Q: What does r2SCAN give for PtCo2Cu2Al5 [C2/m]?
A: The volume is 13 Å3/atom.

Q: What does r2SCAN give for Ca2ScTaO6 [P4/mmm]?
A: The E_form is -3.4 eV atom⁻¹.

Q: What does PBEsol0 give for C4H12F4O2S2Pb2 [P-1, no. 2] (at 4.5 gigapascals)?
A: The calculated band gap E_g is 5.7 eV.

Task: estimate the PET-OMat-S (machine-learned potential) result for AlAu3Mn2 [P4mm, no. 99] (remark: without LO-TO splitting).
Answer: top zone-centre optical mode 254 cm-1